Calculations on O adsorbed on free-standing single-layer SnO with HSE06 hybrid DFT (remark: such sites, shapes and spins missed their lab check) yield a net magnetic moment from spin at q = +2 of 0.0 μ_B, a net magnetic moment from spin at q = +1 of 1 μ_B, a net magnetic moment from spin at q = 0 of 0.0 μ_B, a net magnetic moment from spin at q = -1 of 1 μ_B and a net magnetic moment from spin at q = -2 of 0.0 μ_B.